Relaxed structures from a DFT study of interstitial O near the interface of amorphous Al2O3 on amorphous In3GaZn2O8

They can include metastable forms and reference structures, such as a clean host or a free molecule. Learned potentials proposed many of the starting structures, and made any amorphous part.

A periodic cell (Al104Ga20In60O317Zn40), relaxed in HSE06:
541
Lattice="11 11 0 -11 11 0 0 0 26.1985" pbc="T T T"
O 0.882 4.839 0.029
O -3.474 9.475 0.229
O 0.328 10.118 0.206
O 0.32 21.028 0.186
In -2.73 3.519 0.32
O 7.515 9.403 0.285
O 5.399 7.055 0.375
In -2.758 14.514 0.42
O -5.448 7.159 0.606
In 2.577 14.757 0.654
Zn -4.137 11.207 0.785
Zn 6.929 11.203 0.811
Zn -7.402 11.308 0.76
Zn 3.599 11.341 0.759
In 2.48 3.692 0.864
Ga -5.256 5.28 1.04
Ga -5.314 16.229 1.018
O -1.789 16.183 0.986
O -1.893 5.201 1.091
In 3.407 7.421 1.094
O 1.293 7.787 1.129
In -1.637 9.203 1.1
O 5.987 14.19 1.126
In 3.473 18.458 1.108
O 1.302 18.699 1.137
In -1.604 20.064 1.081
O -4.939 14.2 1.155
In -0.135 6.256 1.278
O 3.869 16.216 1.415
In 0.094 16.995 1.426
O 3.826 5.174 1.454
Zn -0.008 2.189 1.579
Zn 0.077 13.393 1.617
O -1.872 2.245 1.675
O -7.72 9.636 1.73
O 3.275 9.665 1.725
O -1.791 13.256 1.713
O -7.635 12.945 1.922
O 3.294 13.023 1.914
Zn -9.665 9.711 1.956
Zn 1.34 9.762 1.96
O 1.044 14.973 2.262
O -1.597 7.552 2.389
O -5.134 11.113 2.444
O 5.854 11.117 2.421
O -1.52 18.451 2.394
O 1.209 3.404 2.528
O -2.144 10.544 2.616
O 8.859 10.468 2.577
O -10.142 11.653 2.598
O 0.87 11.785 2.602
O -4.494 16.732 2.683
Zn -2.549 16.715 2.708
O -4.543 5.65 2.793
Zn -2.6 5.686 2.818
In -5.646 13.111 2.784
In 5.369 13.119 2.759
O 3.883 7.252 3.123
O -7.07 7.267 3.162
Zn 4.173 16.162 3.424
Zn -2.128 2.668 3.515
Zn 4.139 5.185 3.457
O 0.521 6.421 3.501
Ga 2.368 12.532 3.489
Ga -8.739 12.634 3.453
Zn -2.118 13.694 3.547
O 0.246 9.422 3.63
In 4.236 9.416 3.577
In -6.763 9.479 3.591
Ga 10.309 10.997 3.574
Ga -0.664 11.078 3.557
O 0.589 17.474 3.615
O 0.238 20.361 3.66
O -1.581 4.448 4.039
O 7.157 12.935 3.954
O -3.836 12.959 3.957
O -1.562 15.492 4.008
Ga -0.811 7.697 4.088
Ga -0.782 18.696 4.117
Zn 2.257 7.062 4.249
O -4.893 8.95 4.234
O 6.122 8.914 4.169
In -3.752 10.703 4.175
In 7.245 10.684 4.152
O -6.246 14.516 4.175
O 4.728 14.466 4.175
In 0.619 4.377 4.31
O 3.514 11.312 4.295
O -7.515 11.378 4.277
In 0.664 15.42 4.31
Zn 2.339 18.079 4.3
O -0.962 1.459 4.6
In -4.613 6.921 4.602
In 6.448 6.899 4.582
O -0.957 12.482 4.648
O 2.631 5.246 4.823
O 2.692 16.245 4.833
O 1.775 13.567 4.893
O 1.78 2.54 5.003
O -2.48 7.108 4.964
O -2.454 18.138 4.989
O 2.909 8.646 5.203
O -8.062 8.686 5.24
Zn 1.17 9.458 5.39
Zn 1.18 20.457 5.409
O -2.172 10.166 5.601
O 8.846 10.168 5.561
In -4.696 13.881 5.624
In 6.301 13.87 5.613
O -4.162 4.984 5.686
O -4.132 15.995 5.665
O -0.171 8.049 5.851
O -0.165 19.065 5.914
Zn -6.697 11.524 6.025
O -4.656 11.509 6.004
Zn 4.325 11.492 6.046
O 6.344 11.467 5.992
In -2.058 4.953 6.067
In -2.032 15.959 6.056
In 3.076 3.875 6.243
O 5.151 6.918 6.234
In 3.109 14.874 6.241
O 0.092 4.848 6.276
O -5.85 6.928 6.292
O 0.115 15.84 6.28
In -1.857 12.04 6.511
In 9.163 12.044 6.481
Zn 1.149 12.586 6.534
Zn 1.182 1.55 6.595
O -6.491 13.404 6.619
O 4.51 13.375 6.614
O -2.896 2.93 6.75
In -2.123 8.391 6.827
O -2.894 13.947 6.762
In -2.108 19.394 6.827
O -9.859 10.622 6.896
O 1.142 10.642 6.863
Zn 0.36 6.556 7.067
In 3.87 8.223 7.099
In -7.118 8.263 7.128
Zn 0.374 17.55 7.083
Zn -5.153 5.452 7.322
Zn -5.148 16.462 7.297
O -0.407 2.019 7.52
O -0.411 13.034 7.509
O -1.674 6.402 7.629
O 4.311 10.249 7.581
O -6.689 10.296 7.593
O -1.656 17.392 7.637
O 2.119 2.821 7.807
O 2.117 13.811 7.767
O 1.77 7.748 7.85
O 7.18 8.718 7.941
O 1.778 18.742 7.885
O -3.832 8.738 7.95
In 6.439 10.735 7.997
In -4.569 10.757 8.004
O 4.156 4.721 8.07
O 4.159 15.691 8.091
Ga 0.924 9.459 8.223
Ga 0.924 20.443 8.253
O 8.361 11.532 8.388
O -2.646 11.552 8.423
In -6.993 13.529 8.711
In 4.001 13.507 8.705
O -0.824 9.107 8.758
O -0.829 20.13 8.812
O -4.187 4.798 8.924
O -5.043 12.716 8.941
O 5.956 12.694 8.93
In -3.228 13.78 8.864
In 7.779 13.755 8.851
O -4.187 15.826 8.91
In 0.362 2.999 9.136
In 0.357 13.989 9.132
O -6.633 8.024 9.219
O 4.378 7.983 9.188
Zn -2.378 5.579 9.251
Zn -2.369 16.585 9.252
O -1.573 3.829 9.712
O -1.575 14.833 9.739
Zn 2.236 7.502 9.809
In -4.456 8.133 9.848
In 6.551 8.111 9.837
O 1.825 9.617 9.831
In 3.966 10.054 9.838
Zn 2.255 18.503 9.833
O -9.172 9.633 9.855
In -7.035 10.085 9.858
In 4.775 5.232 10.03
O -7.7 12.04 9.983
O 3.291 12.006 9.951
In 4.791 16.2 10.054
O 6.075 10.133 10.151
O -4.92 10.159 10.168
In -1.756 11.107 10.227
In 9.279 11.078 10.177
Ga -0.881 8.056 10.325
O -0.108 12.277 10.338
O -0.108 1.291 10.351
O 1.792 3.786 10.407
O -2.525 7.192 10.393
O 1.768 14.773 10.418
O -2.517 18.187 10.412
Ga -0.873 19.053 10.366
O 0.487 6.909 10.62
Zn -9.446 11.443 10.679
Zn 1.552 11.426 10.663
O 4.575 14.247 10.711
O -6.411 14.28 10.713
O 0.5 17.913 10.654
Zn 5.946 12.643 10.925
Zn -5.066 12.664 10.938
O -3.044 12.7 10.915
O 7.97 12.665 10.881
O 3.177 6.336 11.047
O -5.022 6.513 11.125
O 5.982 6.507 11.132
O 3.184 17.315 11.061
O -1.185 9.512 11.51
O -1.177 20.518 11.533
Ga -8.037 13.849 11.586
Ga 2.951 13.836 11.59
In -1.801 2.965 11.887
In 1.386 5.351 11.852
In -1.809 13.991 11.924
In 1.378 16.341 11.876
O -7.285 9.537 12.019
O 3.719 9.524 12.007
Zn -3.168 6.418 12.148
Zn -3.168 17.434 12.17
In -6.539 7.482 12.295
In 4.467 7.475 12.296
O -8.892 12.373 12.316
O 2.101 12.353 12.303
O -0.163 3.986 12.422
O -0.186 15.013 12.489
O -3.067 4.55 12.597
O -4.793 8.54 12.73
O 6.209 8.538 12.736
O -5.661 12.22 12.698
O 5.347 12.219 12.687
O -3.044 15.581 12.681
Zn -5.494 10.33 12.799
Zn 5.514 10.331 12.792
O 2.893 4.172 12.858
O 2.889 15.158 12.859
O -0.961 1.429 13.325
Ga -1.093 8.969 13.299
O -0.97 12.42 13.317
Ga -1.083 19.986 13.319
O -2.326 7.593 13.499
O -2.31 18.602 13.52
Ga 0.857 1.477 13.618
Ga 0.853 12.454 13.613
O 0.611 8.394 13.733
In 2.457 9.442 13.654
In -8.535 9.465 13.675
O 0.621 19.41 13.758
O 0.848 5.698 13.981
O 3.396 7.513 14.01
O 0.866 16.696 14.023
O 3.402 18.547 14.018
Al -0.057 4.233 14.143
Ga -5.109 13.021 14.225
Ga 5.914 13.041 14.202
O 5.683 14.882 14.237
Al -0.027 15.224 14.218
Al -3.478 4.224 14.282
O -5.358 14.869 14.275
Al -3.549 15.206 14.319
Zn 3.812 4.49 14.419
O 7.718 13.423 14.45
Zn 3.853 15.457 14.399
O -3.299 13.419 14.459
In -3.886 8.52 14.6
In 7.125 8.538 14.598
O -9.629 10.991 14.579
O 1.352 10.955 14.559
O -4.664 10.468 14.685
O 6.393 10.498 14.662
O 0.943 2.924 14.757
O -1.586 9.94 14.817
O 9.431 9.959 14.836
O 0.977 13.888 14.751
Al 0.737 7.099 14.946
O -1.571 4.513 15
Al 0.746 18.113 14.966
In -1.845 12.091 15.219
In 9.157 12.108 15.223
O -1.49 15.45 15.207
O -3.733 5.704 15.359
O -3.708 16.671 15.398
O -7.939 9.398 15.742
O 3.064 9.38 15.711
O 4.047 5.785 15.948
Al -2.036 5.967 15.939
O -0.809 7.26 15.85
Al -7.363 7.644 15.863
Al 3.631 7.638 15.86
O 5.628 7.68 15.933
O 5.272 12.59 15.932
O 4.053 16.78 15.911
O -0.794 18.277 15.877
O -5.381 7.688 15.959
O -5.755 12.577 15.951
Al -2.026 16.992 15.998
O 1.911 6.882 16.21
O 1.924 17.894 16.223
O 3.007 3.56 16.322
Al -1.239 8.967 16.295
Al 1.828 10.527 16.267
Al -9.172 10.555 16.286
Al -4.853 11.067 16.307
Al 6.18 11.091 16.283
O 3.038 14.537 16.292
Al -1.235 19.986 16.314
Al -5.233 5.861 16.406
Al 5.765 5.871 16.422
Al 1.22 2.68 16.519
Al 1.257 13.648 16.523
O -2.929 8.489 16.619
O 8.077 8.477 16.611
O -0.613 2.109 16.699
O -0.583 13.062 16.681
Al 2.392 16.206 16.697
Al 2.385 5.231 16.765
O -3.166 11.408 16.777
O 7.853 11.43 16.801
O 0.286 9.712 16.929
O 2.084 12.145 16.864
O -8.957 12.178 16.904
O 0.285 20.752 16.946
Al -6.457 13.886 16.971
Al 4.554 13.867 16.975
O 0.677 15.343 17.009
O 0.662 4.343 17.102
O -5.266 15.198 17.242
O 5.739 15.192 17.244
O 5.509 9.868 17.34
Al -1.208 14.632 17.277
O -5.509 9.855 17.406
Al -1.231 3.596 17.451
O -2.113 5.174 17.518
Al -4.467 8.286 17.493
Al 6.525 8.305 17.474
O -2.096 16.215 17.59
O -2.942 13.91 17.732
O -7.161 7.768 17.865
O 3.87 7.791 17.868
O 8.042 13.91 17.864
O -4.375 6.422 17.975
O -4.381 17.433 17.972
Al -3.73 4.487 18.127
Al -3.716 15.465 18.093
O -8.421 10.292 18.223
O 2.571 10.264 18.185
Al -6.933 9.422 18.337
Al 4.102 9.465 18.313
Al -3.081 12.27 18.312
Al 7.908 12.252 18.364
O 2.545 16.325 18.449
O 2.545 5.37 18.522
O 4.194 13.017 18.458
O -6.795 13.063 18.469
Al 0.845 9.622 18.668
Al 2.528 12.136 18.714
Al -8.46 12.172 18.73
Al 0.823 20.657 18.686
O 1.435 13.602 18.752
O 1.419 2.602 18.857
Al 2.686 17.986 18.945
Al 2.787 7.031 19.031
Al 1.088 15.396 19.049
Al 1.081 4.409 19.099
O -4.525 11.642 19.142
O -0.789 14.529 19.109
O -0.817 3.521 19.237
O 1.35 8.013 19.199
O -4.185 8.568 19.243
O 6.825 8.604 19.214
O 6.46 11.653 19.17
O 1.316 19.037 19.168
O -0.836 9.115 19.283
O -1.68 11.919 19.333
O -0.863 20.121 19.271
O 9.318 11.911 19.387
O 0.044 16.789 19.436
O 0.004 5.779 19.484
O 0.78 11.248 19.507
Al -0.124 12.89 19.469
Al -0.122 1.877 19.576
O -10.231 11.231 19.597
Al -3.79 6.847 19.701
Al -3.794 17.904 19.665
O -3.482 15.68 19.842
O -3.5 4.789 19.887
Al -0.337 7.469 19.932
Al -1.576 16.058 19.883
Al -0.353 18.465 19.898
Al -1.58 5.075 20.033
O 4.532 9.606 20.03
Al -5.915 12.559 19.963
Al 5.037 12.552 19.977
O -2.091 17.828 20.002
O -2.089 6.848 20.085
O -6.492 9.386 20.13
Al -1.534 10.395 20.236
Al -4.639 10.024 20.269
Al 6.318 10.027 20.27
Al 9.451 10.372 20.264
O -7.648 11.912 20.395
O 3.296 11.939 20.448
O 3.409 17.816 20.543
O 3.517 6.843 20.632
O 1.756 4.344 20.93
O -5.088 6.438 20.867
O 6.037 6.385 20.877
O 5.874 13.917 20.931
O 1.822 15.341 20.881
O -3.044 10.25 21.043
O -5.06 13.807 20.986
O 7.936 10.207 21.057
O 0.424 12.953 21.217
Al -4.79 15.617 21.223
O 0.388 1.922 21.321
Al -6.198 7.809 21.287
Al 6.106 15.701 21.313
Al 0.944 11.25 21.402
O -5.449 11.374 21.366
O 5.59 11.453 21.419
O 2.007 9.853 21.495
Al 3.746 10.44 21.455
Al -7.226 10.519 21.468
Al -10.087 11.206 21.505
Al 2.903 5.514 21.587
O 0.147 7.465 21.638
O -8.941 9.851 21.561
O -1.184 15.664 21.582
Al 2.918 16.524 21.624
O 0.119 18.461 21.617
O -1.191 4.65 21.721
Al 4.929 7.496 21.742
O -0.61 10.484 21.709
O 10.374 10.399 21.752
O 4.376 4.582 21.952
O -4.849 8.819 21.951
O 6.105 8.826 21.953
Al 1.316 3.124 22.125
Al 1.347 14.127 22.061
Al 6.439 12.805 22.244
O 4.338 15.619 22.214
Al -4.482 12.657 22.325
Al 1.673 8.212 22.372
Al 1.684 19.166 22.378
Al 0.074 16.773 22.477
Al 0.129 5.803 22.577
O -7.402 8.27 22.587
O 3.556 8.444 22.601
Al 7.52 9.542 22.62
Al -3.471 9.62 22.63
O 8.124 13.226 22.74
O -2.836 13.314 22.702
O -3.835 4.835 22.826
O 1.918 6.356 22.785
O -3.846 15.832 22.807
O 1.847 17.314 22.782
O -8.246 13.401 22.942
Al -2.24 3.986 22.982
O 2.732 13.47 23.01
Al -2.177 15.15 22.965
Al -6.835 14.411 23.224
O -7.042 10.929 23.283
O 3.96 10.955 23.267
O 0.59 15.061 23.309
O 0.678 4.091 23.407
Al -0.565 10.077 23.397
O -10.001 11.441 23.435
O 0.996 11.473 23.396
O -2.085 19.817 23.435
Al -0.619 20.898 23.415
O 5.082 6.697 23.519
O -2.046 8.986 23.469
O -4.032 11.103 23.531
Al 4.114 14.442 23.52
O 7.038 10.982 23.644
O -5.472 13.397 23.684
O 5.558 13.409 23.68
O -1.25 16.859 23.725
O -1.046 6.055 23.843
Al 2.631 11.897 23.841
O 0.706 8.873 23.865
Al -8.362 11.882 23.878
O 0.721 19.793 23.856
O -5.999 6.444 24.085
Al -4.574 16.745 24.149
Al -4.453 5.767 24.229
Al -6.894 7.892 24.214
Al 4.062 7.984 24.207
Al 8.348 12.209 24.218
Al -5.622 10.792 24.331
Al 5.362 10.808 24.331
Al -2.403 12.603 24.271
Al -1.768 7.477 24.409
Al -1.841 18.322 24.42
O 9.776 11.218 24.533
O -1.674 3.528 24.625
O -1.168 11.373 24.559
O -1.663 14.376 24.608
O 3.857 4.365 24.684
O -3.46 7.137 24.812
O -5.662 9.096 24.816
O 5.311 9.114 24.845
O -3.546 18.063 24.827
Al 0.053 3.837 25.011
Al 0.073 14.847 24.956
Al 0.502 0.546 25.297
O 2.751 7.996 25.337
Al 0.532 11.625 25.334
O 3.986 14.392 25.3
O 2.78 19.01 25.35
O -8.676 11.577 25.543
O 2.343 11.599 25.516
O -7.095 14.17 25.538
O -4.559 15.578 25.496
O -4.433 4.614 25.569
Al 0.976 8.487 25.617
O -3.541 12.81 25.625
O 7.44 12.753 25.634
Al -5.274 13.585 25.563
Al 5.662 13.585 25.588
Al 0.977 19.377 25.62
O 0.377 2.253 25.825
Al -4.489 8.202 25.804
Al 6.483 8.191 25.808
O -5.807 11.756 25.819
O 5.165 11.765 25.814
O -0.802 18.752 25.766
O -0.797 7.842 25.85
O 0.467 13.335 25.852
O 1.006 15.942 25.97
